First-principles data

r2SCAN ΔSCF on r2SCAN+rVV10 geometries predicts that a Cl atom (in C6H18Cl2GeSbSi2; bonded to Ge; accepting an H bond from O; one of 2 alike) of the adsorbed product of the step O-GeCl3* + Sb(SiMe3)3 → O-GeCl2(Sb(SiMe3)2)* + SiMe3Cl (earlier: GeCl4 binds at O-H and loses Cl as HCl) on silanol-terminated SiO2 (α-cristobalite, (101) face) with 4.9 single ≡Si–OH sites per nm² (surface coverage 0.61 nm⁻²) (remark: not checked against measurements; the product may have lower forms) has an initial-state contribution to the Cl 2p3/2 core-level shift relative to Cl bonded to Ge in gas-phase GeCl4 of -0.32 eV.